DFT results

Calculations on hexagonal Hf<sub>5</sub>Ge<sub>4</sub> [P6<sub>3</sub>/mcm] with r2SCAN yield a reflectance (450 nm) of 46 %, a reflectance (550 nm) of 51 %, a reflectance (633 nm) of 52 % and a reflectance (650 nm) of 51 %.
With r2SCAN, we obtain for PuZnPN [R-3m] a reflectance (450 nm) of 30 %, a reflectance (550 nm) of 29 %, a reflectance (633 nm) of 31 % and a reflectance (650 nm) of 32 %.